Computed values

Crystal	Symmetry	Theory	Theoretical band gap [eV]
Ca16Si3Sb2Te7	Pm	r²SCAN+rVV10	0.65
Ca<sub>3</sub>CdO<sub>5</sub>Sr	Cm	r²SCAN	3.41